DFT results

## anatase (O2Ti), rhodium-for-titanium substitution, 1 in 10
DFT-r2SCAN results
remark: doubtful: the run may have ended in a false, metastable or unconverged electronic or spin state
maximum spin magnetic moment on a single atom: 0.552 μ_B

## CFe2Ge2ScY (space group Cm, no. 8)
DFT-HSE06 results
calculated energy band gap: 0.0 eV

## HfS4Se4Zr3 (space group P3m1, no. 156), neutral selenium-site vacancy (next to 1 Hf and 2 Zr), 36-atom cell, from the pure elements
rVV10 results
energy of formation: 2.8 eV

## Cu2GdSi2(100) surface (space group I4/mmm, no. 139), 7.9 Å film
DFT-PBEsol results
nearest-neighbor distance averaged over all atoms: 2.462 Å
film thickness measured between the outermost atomic centers: 6.201 Å
shortest nearest-neighbor distance: 2.311 Å

## 4H-SZn, bismuth-for-sulfur substitution (site 2 of 2), 1 in 16
DFT-r2SCAN results
remark: doubtful: the moment doesn't fit the electron count, so bands are partly filled on this k-mesh
net spin magnetization integrated over the cell: 0.778 μ_B
maximum spin magnetic moment on a single atom: 0.195 μ_B

## Ir2Si2U(100) surface (space group P4/nmm, no. 129), 6.1 Å film
PBEsol+SOC results
remark: not the ground state
net magnetization: 0.3 μ_B/atom

## BaMg2Ag4Zn (space group R-3m)
DFT-r2SCAN results
cell parameter a: 4.654 Å
lattice parameter c: 29.02 Å
mass density: 6.248 g/cm3
nearest-neighbor distance averaged over all atoms: 2.802 Å
shortest nearest-neighbor distance: 2.567 Å

## Br6CaPb2, neutral lead-site vacancy in a sheet, 27-atom cell
DFT-HSE06 results
calculated maximum bandgap in the neighbourhood of the Fermi energy: 2.822 eV
calculated occupied-unoccupied gap: 1.230 eV

## AgPt2(10-11) surface (space group P-3m1, no. 164), 13.6 Å film
EAM (force field) results
specific surface energy: 1.9 J/m²

## LaYIrGa (space group Amm2), (010) surface, 8.3 Å film
HISS results
remark: doubtful: it includes the strain energy of another functional's geometry
specific surface energy: 0.9 J/m²

## β-PbO2 (space group P42/mnm), (001) surface, 3.4 Å film
DFT-PBEsol results
CBM depth below vacuum: 6.7 eV

## Rh4ScZnZr2(11-20) surface (space group R-3m, no. 166), 4.5 Å film
PET-MAD-S 1.6 (machine-learned potential) results
specific surface energy: 1.7 J/m²

## GeSi9W5 (space group I4mm, no. 107), niobium-for-tungsten substitution (site 1 of 5), 5% Nb
DFT-HSE06 results
average DOS within approximately ±0.4 eV of the Fermi level: 0.105 states/eV per atom

## CoCl3 (space group R-3), sheet, 3 layers
r²SCAN+rVV10 results
energy of cleavage: 0.3 J/m²

## NbTl2F4 (space group Fmmm)
DFT-r2SCAN results
average DOS within approximately ±0.4 eV of the Fermi level: 0.567 states/eV per atom

## RhCo4Ga5 (space group P4/mmm)
SOGGA results
average DOS within approximately ±0.4 eV of the Fermi level: 0.540 states/eV per atom
spin polarisation near the Fermi level: 8.17 %
maximum spin magnetic moment on a single atom: 0.232 μ_B